First-principles data

WVO4 in Pnc2 by HSEsol → net spin moment 0.50 μ_B/atom